First-principles data

- cubic inverse perovskite Ca$_3$GeO, under uniaxial strain of +0.75% in the [001] direction: PBEsol (remark: without LO-TO splitting) highest zone-center phonon frequency 347 cm-1